{"formula": "Mn3O4", "sg": "I41/a", "case": "neutral O vacancy, 28-atom cell, O-rich", "xc": "AM05", "remark": "doubtful: it includes the strain energy of another functional's geometry", "defect formation energy [eV]": 4.27}
{"formula": "tetragonal CoPt2Al", "sg": "P4/mmm, tetragonal", "case": "neutral Al-on-Pt antisite defect, 32-atom cell, chemical potentials of the pure elements", "xc": "DFT (PBEsol)", "defect formation energy [eV]": -0.41}